## Mg$_{5}$CdSSe$_{5}$ (No. 157)
HSE06 results
remark: doubtful: it includes the strain energy of another functional's geometry
energy of mixing from Cd6SSe5 and Mg6SSe5 in the P31m structure: 3.337 meV/atom